DFT results

We ran rev-vdW-DF2 on the reaction Ir(C2H4)2(acac)* + H* → Ir(C2H4)2* + Hacac* on Ir(211) (Hacac: acetylacetone (enol), acac: acetylacetonate) (remark: DFT didn't follow the whole path) and found that its Ir-O distance in the transition state (breaking bond) is 2.12 Å, its O-H distance in the transition state (forming bond) is 3.54 Å, its magnitude of the transition state's imaginary frequency (rigid slab) is 39 cm-1, its net Bader charge on the adsorbate in the transition state is -0.10 e and its zero-point correction to the forward barrier is -0.01 eV.